Calculated properties

compound & case & method & remark & log10 of the molecular desorption rate constant in s⁻¹ at 150 °C & log10 of the molecular desorption rate constant in s⁻¹ at 250 °C \\
\hline
2×1-reconstructed Ge(100) with both atoms of each dimer terminated by one H apiece & (tert-butyl)phosphine adsorbed, 1.28 nm² cell & transition-state theory on ωB97M-V//r2SCAN+rVV10 & not checked against measurements & 12.2 & 12.9 \\
(0001) face of beta-Si$_3$N$_4$ with a mixed termination of 6.0 Cl and 6.0 NH per square nanometre & HfCl4 adsorbed, 1.50 nm² cell & transition-state theory on optB88-vdW//r2SCAN+rVV10 & not checked against measurements & 12.2 & 13.0 \\